First-principles data

formula, space group, case, functional, remark, highest phonon wavenumber at q = 0 (without LO–TO splitting) [1/cm]
PtIr2Cu3, P-6m2, "+2.25% biaxial strain in the (0001) plane, other dimensions held", HSE06, without LO-TO splitting, 211
PbS2, Fd-3m, on the lattice of SnS2, PBEsol, without LO-TO splitting, 267